Computed values

crystal  space group  case  theory  remark  semilocal electron affinity [eV]  semilocal ionisation energy [eV]
Er3CuGeS7  P63  (10-10) surface  r2SCAN+rVV10  4f levels left out  3.84  5.87